At the GGA-PBEsol level, the band of the antisymmetric C-H stretch of CH3 bonded to Si (18 modes per cell) on Si(111), with one CH3 on each top Si atom (1.2 nm² cell) (remark: not checked against measurements) shows an infrared intensity I⊥ (per cell, field perpendicular to the surface plane) of 0.2 km/mol.

According to rev-vdW-DF2, the band of the Al-O stretch of OH bonded to Al (mixed with the bend of OH bonded to Al; motion of the slab's own bonds; the 2nd highest in wavenumber of 3 such; one mode per cell) on amorphous Al2O3 with 7.2 OH per nm² (1.1 nm² cell) (remark: not checked against measurements; one small patch, and a learned potential made the glass) has an infrared intensity I⊥ (per cell, field perpendicular to the surface plane) of 3.8 km/mol.

According to GGA-PBEsol, the band of the antisymmetric Hf-O stretch of O bonded to three Hf (mixed with the skeletal bend at Hf bonded to seven O; the 3rd highest in wavenumber of 3 such; one mode per cell) at the reacting site after the step O-H* + HfCl4 → O-HfCl3* + HCl on hydroxylated (001) face of monoclinic-phase HfO2 with bridge-bonded OH at an areal density of 7.6 nm⁻² (slab model with a cell area of 1.1 nm²) (remark: not checked against measurements; the product may have lower forms; less sure, as it couples to atoms that were held) has an infrared intensity I⊥ (per cell, field perpendicular to the surface plane) of 0.3 km/mol.

At the GGA-PBEsol level, the band of the skeletal bend at Si bonded to C and three O (the lower in wavenumber of 2 such; 2 modes per cell) at the reacting site after the step O-H* + SiPh(OMe)3 → O-SiPh(OMe)2* + MeOH on amorphous SiO2 with a surface OH density of 4.1 nm⁻² (slab model with a cell area of 1.5 nm²) (remark: not checked against measurements; one small patch, and a learned potential made the glass; the product may have lower forms; less sure, as it couples to atoms that were held; rough, from few k-points) shows an in-plane IR intensity per cell (x + y) of 120 km/mol.

At the GGA-PBEsol level, the band of the bend of NH bonded to three Al (the highest in wavenumber of 4 such; one mode per cell) at the reacting site after the step N-H* + SiMe3(NMe2) → N-SiMe3* + HNMe2 on AlN(10-10), with one NH2 on each top Al and one H on each top N (0.9 nm² cell) (remark: not checked against measurements; the product may have lower forms; rough, from few k-points) shows an in-plane IR intensity per cell (x + y) of 71 km/mol.

At the rev-vdW-DF2 level, the band of the Si-H stretch of SiH2 bonded to two Ge (the higher in wavenumber of 2 such; one mode per cell) at the reacting site before the step Cl* + H* → HCl(g) (with both atoms from the first of two neighbouring top atoms that aren't dimerised (SiH-Cl and SiH-H); each site atom also has an outer H) on otherwise H-covered Ge(001)-2×1, with its top layer of Si (slab model with a cell area of 2.6 nm²) (remark: not checked against measurements) shows an infrared intensity I⊥ (per cell, field perpendicular to the surface plane) of 5.1 km/mol.

According to GGA-PBEsol, the band of the Si-H stretch of SiH3 bonded to Si (the higher in wavenumber of 2 such; one mode per cell) at the reacting site after the step Si2H6(g) → Si2H5* + H* (at the two atoms of one dimer (bare Si and bare Si)) on clean Si0.25Ge0.75(001)-2×1 (slab model with a cell area of 2.5 nm²) (remark: not checked against measurements; the product may have lower forms; rough, from few k-points) has an in-plane IR intensity per cell (x + y) of 7.7 km/mol.

According to GGA-PBEsol, the band of the antisymmetric N-H stretch of NH2 bonded to Si (one mode per cell) at the reacting site after the step N-H* + MoF6 → N-MoF5* + HF on NH2/NH-terminated β-Si3N4(0001) (6.0 NH2 nm⁻², 6.0 NH nm⁻²) (slab model with a cell area of 1.5 nm²) (remark: not checked against measurements; the product may have lower forms; rough, from few k-points) has an in-plane IR intensity per cell (x + y) of 63 km/mol.

At the GGA-PBEsol level, the band of the Si-C stretch of CH3 bonded to Si (mixed with the rock of CH3 bonded to Si; 2 modes per cell) at the reacting site after the step O-H* + SiMe3(NMe2) → O-SiMe3* + HNMe2 on 4H-SiC(0001), with one OH on each top Si atom (1.0 nm² cell) (remark: not checked against measurements; an idealized termination; the product may have lower forms) shows an infrared intensity I⊥ (per cell, field perpendicular to the surface plane) of 0.2 km/mol.